compound & symmetry & theory & m* of holes at 10° from the c-axis [m0] & hole effective mass along the b axis [m0] & effective hole mass along a direction tilted 10° from the normal to the b–c plane [m0] \\
\hline
monoclinic LuYO$_{3}$ & C2, no. 5 & r2SCAN & 3.6 & 5.8 & 6.0 \\